When TaRh2Al3 (P4mm) is calculated with r2SCAN meta-GGA, the direction-averaged ωp is 2.623 eV, the in-plane Drude plasma frequency is 2.560 eV, the bare c-axis plasma frequency ωp,c is 2.744 eV, the direction-averaged ρλ is 29.56 10⁻¹⁶ Ω m², the basal-plane ρλ is 33.93 10⁻¹⁶ Ω m² and the ρ0 × λ (∥ c) is 23.50 10⁻¹⁶ Ω m². We ran HSE06 hybrid DFT on RbHgInF6 (P312) and found that its theoretical band gap is 5.0 eV. We ran r2SCAN meta-GGA on SrZrO2Se (P4mm) and found that its density is 4.917 g/cm^3, its average nearest-neighbor distance is 2.278 Å, its cell length a is 4.014 Å, its cell length c is 6.074 Å and its mean first-shell distance at the Se site is 2.574 Å. We ran DFT-LDA on Rb3Sc3Te4Se2 (C2/m) (remark: doubtful: it includes the strain energy of another functional's geometry) and found that its ΔHf is -1.4 eV atom⁻¹. When Sn4Pb (I4/m) is calculated with r2SCAN meta-GGA, the density is 8.027 g/cm^3, the average nearest-neighbor distance is 3.347 Å, the cell length a is 7.699 Å, the cell length c is 4.761 Å and the avg. NN distance at the Sn site (12 neighbors) is 3.413 Å. We ran HSE06 hybrid DFT on CdSbP (C2) ([100] axis strained uniaxially by +0.5%) and found that its volume per atom is 27 Å³/atom. We ran r2SCAN meta-GGA on Zr2ZnN (R-3m) and found that its volume per atom is 16 Å³/atom. When CoSn2I6 (C2/m) (lattice parameters set to CoPb2I6 values) is calculated with M08-SO, the theoretical band gap is 4.5 eV. When CsNaMgO2 (C2/c) is calculated with DFT (PBEsol), the εs is 12. We ran DFT (PBEsol) on Ga7P3Bi2Sb2 (R3m) and found that its compression modulus is 57 GPa. We ran r2SCAN meta-GGA on MgSnF6 (Fm-3m) and found that its average electron effective mass is 0.63 m_0. As measured, unstrained GaAs (F-43m) has a band gap of 1.42 eV (300 K). When GaAs (P4_2/mnm) (biaxially strained by +3.6% in the (001) plane) is calculated with r2SCAN0, the theoretical band gap is 1.6 eV.